Task: estimate the HSE06 ΔSCF on r²SCAN+rVV10 geometries result for a Cl atom (bonded to Si; Cl-Si 2.13 Å) of intact adsorbed SiCl4 on NH$_2$/H-terminated Si(100)-(2×1) (one of each per dimer, all NH$_2$ on the same side of the dimer row) (surface coverage 0.85 nm⁻²) (remark: its lab check passed, but had no case like this).
Answer: core-level Cl 2p3/2 binding energy (from the vacuum level of the adsorbate-free surface, calibrated to one measured line) 203.14 eV

Task: estimate the PBEsol ΔSCF on r²SCAN+rVV10 geometries result for a Cl atom (in Cl3Ta; bonded to Ta; accepting an H bond from O; one of 2 alike) of the adsorbed product of the step O-H* + O-TaCl4* → (O)2TaCl3* + HCl (earlier: TaCl5 binds at O-H and loses Cl as HCl) on hydroxylated α-Al2O3(0001), with 15.3 bridging OH per nm² (coverage 0.73 per nm²) (remark: its lab check passed, but had no case like this; the product may have lower forms).
Answer: core-level Cl 2p3/2 binding energy (from the vacuum level of the adsorbate-free surface, calibrated to one measured line) 202.62 eV